Calculated properties

a 4-atom Ru cluster on TiN(111), with a full layer of NH in the places of the next N, lowest form found, unreacted with the surface by RPBE (remark: the same calculation in r2SCAN+rVV10 missed its lab check; rests on an intact structure that is metastable against reacting with the surface; an idealized termination) -> binding energy per atom relative to isolated adatoms (positive = bound) 0.67 eV, ΔE for detaching one adatom to infinite separation on the surface 1.56 eV, formation energy per metal atom (reference: bulk metal) 2.83 eV, average binding energy per atom of the supported cluster, free-atom reference (positive = bound) 3.14 eV, energy cost of dividing into two surface-bound clusters with 2 and 2 atoms 2.79 eV
a 2-atom Ir cluster on Si(110), with one H on each top Si atom, lowest form found, including any reaction with the surface by r2SCAN+rVV10 (remark: this method missed its lab check; it reacts with the surface, and a lower structure may well be missing) -> binding energy per atom relative to isolated adatoms (positive = bound) 0.85 eV, formation energy per metal atom (reference: bulk metal) 1.29 eV, average binding energy per atom of the supported cluster, free-atom reference (positive = bound) 6.29 eV
Ta_3 on hydroxylated α-Al2O3(0001) (15.3 bridging OH nm⁻²), most stable cluster geometry obtained, surface reaction not included by r2SCAN+rVV10 (remark: this method missed its lab check; rests on an intact structure that is metastable against reacting with the surface) -> binding energy per atom relative to isolated adatoms (positive = bound) 2.51 eV, ΔE for detaching one adatom to infinite separation on the surface 4.17 eV, formation energy per metal atom (reference: bulk metal) 4.30 eV, average binding energy per atom of the supported cluster, free-atom reference (positive = bound) 4.01 eV
Pd_5/α-cristobalite SiO2(101) with 4.9 single Si–OH groups per nm², most stable cluster geometry obtained, surface reaction not included by r2SCAN+rVV10 (remark: this method missed its lab check; may include a change of the surface itself; the program warned about an electronic state) -> binding energy per atom relative to isolated adatoms (positive = bound) 0.94 eV, ΔE for detaching one adatom to infinite separation on the surface 1.27 eV, average binding energy per atom of the supported cluster, free-atom reference (positive = bound) 2.40 eV
GaN(10-10)-supported W_2 cluster (bare support), most stable cluster geometry obtained, surface reaction not included by PBEsol (remark: the same calculation in r2SCAN+rVV10 missed its lab check; rests on an intact structure that is metastable against reacting with the surface) -> binding energy per atom relative to isolated adatoms (positive = bound) 0.75 eV, ΔE for detaching one adatom to infinite separation on the surface 1.50 eV, formation energy per metal atom (reference: bulk metal) 3.47 eV, average binding energy per atom of the supported cluster, free-atom reference (positive = bound) 5.68 eV
Pd_4 on single-layer MoS2, most stable cluster geometry obtained, surface reaction not included by rev-vdW-DF2 (remark: the same calculation in r2SCAN+rVV10 missed its lab check) -> binding energy per atom relative to isolated adatoms (positive = bound) 0.21 eV, ΔE for detaching one adatom to infinite separation on the surface 0.35 eV, formation energy per metal atom (reference: bulk metal) 1.48 eV, average binding energy per atom of the supported cluster, free-atom reference (positive = bound) 2.55 eV, energy cost of dividing into two surface-bound clusters with 2 and 2 atoms 0.59 eV
a 2-atom In cluster on Ru(0001), lowest form found, unreacted with the surface by r2SCAN+rVV10 (remark: this method missed its lab check; the program warned about an electronic state) -> binding energy per atom relative to isolated adatoms (positive = bound) 0.03 eV, ΔE for detaching one adatom to infinite separation on the surface 0.05 eV, average binding energy per atom of the supported cluster, free-atom reference (positive = bound) 3.55 eV
2-atom molybdenum cluster adsorbed on θ-TaN(0001) whose next N sites are all filled by NH, most stable cluster geometry obtained, surface reaction not included by PBEsol (remark: the same calculation in r2SCAN+rVV10 missed its lab check; rests on an intact structure that is metastable against reacting with the surface; an idealized termination) -> binding energy per atom relative to isolated adatoms (positive = bound) 0.23 eV, ΔE for detaching one adatom to infinite separation on the surface 0.47 eV, formation energy per metal atom (reference: bulk metal) 3.19 eV, average binding energy per atom of the supported cluster, free-atom reference (positive = bound) 3.93 eV